{"formula": "triclinic AlSbBr5", "sg": "P-1", "xc": "r2SCAN+D4", "frequency of ¹²¹Sb's highest NQR line [MHz]": 166.0}